Calculated properties

When the W Σ9(114) GB with P and C interstitials at sites 1 and 3, respectively is calculated with r²SCAN, the grain boundary segregation energy per defect is -2.32 eV, the specific grain-boundary energy is -0.87 J/m2 and the GB excess volume is 0.824 angstrom. When a Σ11(113) GB in Co with interstitial H at site 1 is calculated with r2SCAN (VASP, grain ang: 14, mesh ang: 45, relaxed ang: 9), the grain boundary segregation energy per defect is -0.1 eV. When the molybdenum Σ19(116) boundary with O incorporated interstitially at position no. 2 is calculated with r2SCAN (our DFT code, on a learned potential's structure), the specific GB resistivity γ is 0.971 fΩ m². When a Σ11(332) grain boundary in Rh, second form, with C in hole 1 and H in hole 2 and S for its roomy atom and C for its tight atom is calculated with r2SCAN (our DFT code, on a learned potential's structure, mesh ang: 45), the grain boundary segregation energy per defect is -0.3 eV and the specific grain-boundary energy is 0.89 J/m2. We ran r2SCAN (our DFT code, on a learned potential's structure, mesh ang: 32) on the Ru (101̄1) GB with V_Ru (loose site) and found that its grain boundary segregation energy per defect is 0 eV. When Cu Σ11(113) GB + C_i (site 1) + C_i (site 3) in a ×3 cell is calculated with r2SCAN (VASP, on a learned potential's structure, coarse mesh), the grain boundary segregation energy per defect is -0.7 eV and the specific grain-boundary energy is -0.34 J/m2. We ran r²SCAN on Si-site In at the junction of amorphous Ti₀.₅₀Si₀.₅₀ with Si (sample no. 19, layer 2, site no. 4, local environment: 1 Ti, 4 Si) and found that its V_doped − V_undoped is 7.42 Å³, its residual energy (dopant removed) is 0.00047 eV and its residual volume change after dopant removal (absolute value) is 0.0089 Å³. When Si-site Al at the junction of amorphous Ti₀.₅₀Si₀.₅₀ with Si (sample no. 23, layer 1, site no. 1, local environment: 1 Ti, 4 Si) is calculated with HSE06 (VASP, unrelaxed), the segregation energy with respect to a bulk site is -1.13 eV and the electron barrier height shift is 0.258 eV. When a Σ13(320) grain boundary in Rh with O for its tight atom is calculated with r2SCAN (CP2K, on a learned potential's structure, mesh ang: 28, transmission mesh ang: 130), the specific GB resistivity γ is 0.359 fΩ m². We ran BEEF-vdW (VASP, spin orbit: False, vacuum ang: 15) on O₂ on an O-precovered Ru monolayer on Re(0001) (1/4 ML O) and found that its energy barrier for O₂ dissociation is 0.00 eV, its dissociative adsorption energy of O₂ is -3.79 eV and its initial work function before O₂ adsorbs is 5.35 eV. When oxygen on a monolayer of Ti on Re(0001) at +3% strain is calculated with HSE06 (our DFT code, free layers: 2, layers: 4, spin orbit: False), the Ead of O at 1/4 ML coverage is -6.94 eV and the Φ(1/4 ML) − Φ(clean) is 0.12 eV. We ran r²SCAN on substitutional Sn on Si site 2 of plane 3, with 4 Si nearest neighbors, in sample 2 of an amorphous Mo₀.₃₃Si₀.₆₇ contact to Si and found that its V_doped − V_undoped is 6.62 Å³, its residual energy (dopant removed) is 6e-05 eV and its residual volume change after dopant removal (absolute value) is 0.30 Å³. We ran BEEF-vdW (VASP, cutoff ev: 600, free layers: 3, k points: 12, layers: 6, spin orbit: False) on oxygen on a monolayer of Zn on Os(0001) and found that its Ead of O at 1/4 ML coverage is -1.82 eV and its perpendicular O vibrational frequency at 1/4 ML is 402 1/cm. When Ge hopping along Si²⁺-O-C(for Si³⁺) at a Si(110)/SiO2 interface, model D (across 12: Si-O-Si 134°) is calculated with r2SCAN (VASP, relaxed, arrangements: 3), the formation energy with respect to the atom in crystalline silicon is 2.42 eV. When an oxygen adlayer on a Ni(111) slab strained by +10.5% is calculated with the mean of r2SCAN and BEEF-vdW, the Ead of O at 1/4 ML coverage is -2.79 eV, the perpendicular O vibrational frequency at 1/4 ML is 360 1/cm and the surface–subsurface layer swap energy with adsorbed O is 0.00 eV per atom. We ran HSE06 + spin-orbit coupling on Al_Ge at film site 17 of the a-Ti₀.₅₀(Si,Ge)0.50/Si₀.₅Ge₀.₅ contact (wide sample 3, neighbors: 5 Ti, 1 Ge, 3 Si) and found that its segregation energy with respect to a bulk site is -0.65 eV and its electron barrier height shift is 0.008 eV. When sample 1 of the contact of amorphous Ti₀.₅₀(Si,Ge)0.50 on Si₀.₅Ge₀.₅ with Ge replaced by C at plane 4, site 3 (2 Ge and 2 Si neighbours) is calculated with r²SCAN, the V_doped − V_undoped is -16.5 Å³, the residual energy (dopant removed) is 0.0016 eV and the residual volume change after dopant removal (absolute value) is 0.013 Å³. When the Mo Σ3(111) GB with interstitial C at site 1 is calculated with r²SCAN, the grain boundary segregation energy per defect is -2.16 eV and the GB excess volume is 0.450 angstrom. We ran ωB97M-V (PySCF, basis: jul-cc-pV(5+d)Z) on gas-phase H₂(H₃C)Si–OH and found that its E(products) − E(reactants) for reaction with one F atom is -1.214 eV. We ran the mean of r2SCAN and BEEF-vdW on O on Ir/Ru/Ir(111) (ε = +4%) and found that its Ead of O at 1/4 ML coverage is -1.87 eV, its E_ads(O) from 1/4 to 1/2 ML is -1.20 eV and its surface–subsurface layer swap energy with adsorbed O is -0.20 eV per atom. We ran the mean of r2SCAN and BEEF-vdW on oxygen on Pt(111) at +5% strain and found that its Ead of O at 1/4 ML coverage is -1.48 eV, its E_ads(O) from 1/4 to 1/2 ML is -1.10 eV, its differential adsorption energy of oxygen on going from 1/2 to 1 monolayer is -0.14 eV, its Φ(1/4 ML) − Φ(clean) is 0.15 eV and its surface–subsurface layer swap energy with adsorbed O is 0.00 eV per atom. When an oxygen adlayer on a Mo(110) slab strained by +1.6% is calculated with the mean of r2SCAN and BEEF-vdW, the Ead of O at 1/4 ML coverage is -4.30 eV, the perpendicular O vibrational frequency at 1/4 ML is 474 1/cm and the surface–subsurface layer swap energy with adsorbed O is 0.00 eV per atom. We ran kinetic Monte Carlo on the mean of r2SCAN and BEEF-vdW on oxygen on a monolayer of Ru on Pt(111), after 3 L of O2 at 600 K and found that its oxygen coverage is 0.20 ML. When Si hopping along Si²⁺-O-Si⁴⁺ at a Si(110)/SiO2 interface, model A (across 2: Si-O-Si 128°) is calculated with HSE06, the formation energy with respect to the atom in crystalline silicon is 3.49 eV, the E_final − E_initial for the jump is 0.380 eV and the migration barrier is 1.63 eV.